DFT results

Crystal & Symmetry & Case & measured & Method & Remark & Result \\
\hline
HfCoNiSi$_2$ & I$\bar{4}$m2, #119 & - & - & GGA-PBEsol & - & V/N 13 Å³/atom \\
Mg$_6$O$_5$S & P2/m, #10 & -2.25% [010] uniaxial strain & - & GGA-PBEsol & - & longest Mg–neighbour distance in the first coordination sphere 2.367 angstrom; average transverse strain 0.566 % \\
Hf$_2$WMo$_2$C$_5$ & R$\bar{3}$m, #166 & - & - & GGA-PBEsol & - & mean density of states in a window of roughly ±0.2 eV centred on E$_F$ 0.424 states/eV per atom \\
Ag5FeO4 & Aea2 & - & - & PBE+U & - & largest local spin magnetic moment μ$_{spin}$ 4.170 μ_B \\
VGeSi & Fdd2, #43 & - & - & LDA & - & mean density of states in a window of roughly ±0.2 eV centred on E$_F$ 0.596 states/eV per atom \\
HfSeN$_2$S & I$\bar{4}$m2, #119 & - & - & r²SCAN & - & mean density of states in a window of roughly ±0.2 eV centred on E$_F$ 0.514 states/eV per atom \\
CaGeSn$_2$O$_6$ & P4/mmm, #123 & - & - & GGA-PBE & - & V/N 13 Å³/atom \\
YPaO$_4$ & I4$_1$/amd, #141 & +4.5% (001) biaxial strain, out-of-plane dimension fixed & - & MACE-MPA-0+D3(BJ) (machine-learned potential) & - & strain energy 73.05 meV atom⁻¹; mean in-plane normal stress in the tension-positive convention 18.44 GPa \\
CuAu-I ordered InGaAs$_2$ & P$\bar{4}$m2, #115 & +0.75% (001) biaxial strain & - & revPBE & - & strain energy 0.680 meV atom⁻¹; mean in-plane normal stress in the tension-positive convention 0.596 GPa \\
HgGeAsBi & R3m, #160 & fixed HgGeSbBi cell & - & GGA-PBE & - & average distance from each atom to its closest neighbor 2.750 angstrom; average of the 4 shortest interatomic distances from the As site 2.740 angstrom \\
AsAlN$_2$ & P3m1, #156 & - & - & SevenNet-l3i5 (machine-learned potential) & doubtful: it relaxed to a cell whose proportions differ from the given one's by over 8% & elastic stiffness c11 204.9 GPa; elastic stiffness c12 94.15 GPa; elastic stiffness c13 33.53 GPa; elastic stiffness c33 221.6 GPa; elastic stiffness c44 -7.19 GPa \\
α-Co & - & -3% (0001) biaxial strain & unstrained Co (hcp, P63/mmc): a = 2.51, c = 4.09 Å (298 K); unstrained Co (hexagonal, P63/mmc): density = 8.92 g/cm³ & GGA-PBE & - & unit cell dimension a 2.413 angstrom; unit-cell edge length c 4.097 angstrom; crystal density 9.471 g/cm^3; average distance from each atom to its closest neighbor 2.413 angstrom; minimum first-shell distance around Co 2.413 angstrom; longest Co–neighbour distance in the first coordination sphere 2.478 angstrom \\
TaNbN$_2$ & P3m1, #156 & - & - & MACE-MPA-0 (machine-learned potential) & - & lowest zone-center optical phonon frequency (negative if imaginary) 93.99 cm^-1 \\
orthorhombic Cu$_3$AsS$_4$ & - & +1.5% (001) biaxial strain & - & PET-OMat-S (machine-learned potential) & - & strain energy 4.024 meV atom⁻¹; mean in-plane normal stress in the tension-positive convention 2.264 GPa \\
CdCl2-type NiCl2 & R-3m & -3% biaxial strain in the (0001) plane & - & r2SCAN+rVV10 & doubtful & electron effective mass 1.59 m₀ \\
BaCaHf$_2$O$_6$ & I$\bar{4}$2m, #121 & at 1.5 gigapascals & - & SevenNet-0+D3(BJ) (machine-learned potential) & - & V/N 14 Å³/atom \\